First-principles data

Al8Se5S3 in P3m1 by r²SCAN+D3(BJ) → calculated density 3.095 g/cm³, average nearest-neighbor distance 2.392 Å, unit-cell edge length a 3.673 Å, lattice constant c 32.45 Å, mean Al-site bond distance (CN = 4) 2.438 Å